Crystal & System & Functional & Remark & Onset of the O K-edge absorption (where the cross-section reaches 0.25 Mb) [eV] & Centroid of the O K-edge absorption (over 528 to 548 eV) [eV] & Peak energy of the O K-edge absorption (1st of 4 peaks) [eV] & Peak energy of the O K-edge absorption (2nd of 4 peaks) [eV] & Peak energy of the O K-edge absorption (3rd of 4 peaks) [eV] & Peak energy of the O K-edge absorption (4th of 4 peaks) [eV] \\
\hline
amorphous InGaZnO4 generated with a cooling rate of 270 K/ps & O atom (neighbours Zn at 1.84 Å (which has 3 O), Ga at 1.89 Å (5 O), Zn at 1.92 Å (4 O)), no defects, quench #2, broadening = 1 eV, energy calibrated to expt. ZnO peak & r²SCAN with a full core hole & such values missed their lab check; a learned potential made the glass & 531.73 & 539.23 & 534.2 & 539.3 & 543.2 & 545.3 \\